[PBEsol on r2SCAN geometries] Ta2N (ditantalum nitride) [P-31m], Al in solid solution, rich limits set by the pure elements or spontaneous vacancies, ignoring other compounds (remark: not checked against measurements): equilibrium interstitial diffusion activation energy Q in the Ta-rich limit, measured from its lowest-energy site = 6.46 eV, equilibrium interstitial diffusion activation energy Q in the N-rich limit, measured from its lowest-energy site = 8.04 eV
[optB86b-vdW on r2SCAN geometries] Mo2N [I41/amd], dissolved Al, rich limits set by the pure elements or spontaneous vacancies, ignoring other compounds (remark: not checked against measurements; the host's order may not be its lowest; the perfect host can distort, which makes this less sure; a lower, rearranged form of the interstitial may be missing; a lower, disordered structure isn't counted; this route is in doubt): equilibrium interstitial diffusion activation energy Q in the Mo-rich limit, measured from its lowest-energy site = 6.29 eV, equilibrium interstitial diffusion activation energy Q in the N-rich limit, measured from its lowest-energy site = 6.54 eV
[r2SCAN] NbN (niobium nitride) [P-6m2], Cu in solid solution, rich limits set by the pure elements or spontaneous vacancies, ignoring other compounds (remark: not checked against measurements): equilibrium interstitial diffusion activation energy Q in the Nb-rich limit, measured from its lowest-energy site = 6.97 eV, equilibrium interstitial diffusion activation energy Q in the N-rich limit, measured from its lowest-energy site = 9.63 eV
[r2SCAN] Ti2N [P42/mnm], dissolved Ta, rich limits set by the pure elements or spontaneous vacancies, ignoring other compounds (remark: not checked against measurements): equilibrium interstitial diffusion activation energy Q in the Ti-rich limit, measured from its lowest-energy site = 6.62 eV, equilibrium interstitial diffusion activation energy Q in the N-rich limit, measured from its lowest-energy site = 8.82 eV
[optB86b-vdW on r2SCAN geometries] CoSi2 [Fm-3m], dissolved Sn, rich limits set by the pure elements or spontaneous vacancies, ignoring other compounds (remark: not checked against measurements): equilibrium interstitial diffusion activation energy Q in the Co-rich limit, measured from its lowest-energy site = 4.67 eV, equilibrium interstitial diffusion activation energy Q in the Si-rich limit, measured from its lowest-energy site = 4.00 eV
[optB86b-vdW on r2SCAN geometries] MoSi2 (molybdenum disilicide) [I4/mmm], Ti in solid solution, rich limits set by the pure elements or spontaneous vacancies, ignoring other compounds (remark: not checked against measurements; may not be converged with the cell's size; this route is in doubt): equilibrium interstitial diffusion activation energy Q in the Mo-rich limit, measured from its lowest-energy site = 6.39 eV, equilibrium interstitial diffusion activation energy Q in the Si-rich limit, measured from its lowest-energy site = 7.67 eV
[PBEsol on r2SCAN geometries] HfN (hafnium nitride) [Fm-3m], Ti in solid solution, rich limits set by the pure elements or spontaneous vacancies, ignoring other compounds (remark: not checked against measurements): equilibrium interstitial diffusion activation energy Q in the Hf-rich limit, measured from its lowest-energy site = 10.11 eV, equilibrium interstitial diffusion activation energy Q in the N-rich limit, measured from its lowest-energy site = 12.01 eV
[optB86b-vdW on r2SCAN geometries] WSi2 (tungsten disilicide) [I4/mmm], Sn in solid solution, rich limits set by the pure elements or spontaneous vacancies, ignoring other compounds (remark: not checked against measurements; may not be converged with the cell's size; a lower, disordered structure isn't counted; this route is in doubt): equilibrium interstitial diffusion activation energy Q in the W-rich limit, measured from its lowest-energy site = 8.76 eV, equilibrium interstitial diffusion activation energy Q in the Si-rich limit, measured from its lowest-energy site = 8.30 eV